Simulation summary

ScCo₂Si₂ [I4/mmm, #139], (001) face by RPBE -> RPBE energy barrier for dissociative chemisorption of NH₃(g) 0.36 eV, RPBE activation energy for NH₃* dissociation 1.06 eV, DFT-RPBE transition state energy for dissociative chemisorption of NH₃ 0.36 eV, ΔE_ads of undissociated NH₃ at the RPBE level -0.70 eV, RPBE dissociative adsorption energy of NH₃ (adjacent fragments) -0.74 eV
Tm₂BC₂ [I4/mmm, #139], (110) face by RPBE -> RPBE energy barrier for dissociative chemisorption of NH₃(g) 0.00 eV, RPBE activation energy for NH₃* dissociation 0.53 eV, DFT-RPBE transition state energy for dissociative chemisorption of NH₃ -0.07 eV, ΔE_ads of undissociated NH₃ at the RPBE level -0.60 eV, RPBE dissociative adsorption energy of NH₃ (adjacent fragments) -1.53 eV
ScAuSi [P-6m2, #187], (0001) face by RPBE -> RPBE energy barrier for dissociative chemisorption of NH₃(g) 0.03 eV, RPBE activation energy for NH₃* dissociation 1.01 eV, DFT-RPBE transition state energy for dissociative chemisorption of NH₃ 0.03 eV, ΔE_ads of undissociated NH₃ at the RPBE level -0.98 eV, RPBE dissociative adsorption energy of NH₃ (adjacent fragments) -1.72 eV
Sr₂Sb [I4/mmm, #139], (110) face by RPBE (remark: on (110), nearest to Sr) -> RPBE energy barrier for dissociative chemisorption of NH₃(g) 0.23 eV, RPBE activation energy for NH₃* dissociation 0.92 eV, DFT-RPBE transition state energy for dissociative chemisorption of NH₃ 0.23 eV